Simulation summary

crystal; symmetry; case; theory; remark; result
TaNbP2; Pmm2; (110) surface, 8.2 Å film; DFT-PBEsol; -; "average nearest-neighbour interatomic distance 2.461 angstrom; z_max − z_min of the slab's atomic positions 7.278 angstrom; smallest interatomic separation 2.369 angstrom"
monoclinic Cd4ZnS3Se2; Cm, #8; substitutional arsenic on the sulfur site (AsS) (site 1 of 3), 1 out of 9; DFT-r2SCAN; doubtful: the moment doesn't fit the electron count, so bands are partly filled on this k-mesh; "total magnetic moment per cell 0.557 Bohr magnetons; highest spin moment of any atom 0.161 Bohr magnetons"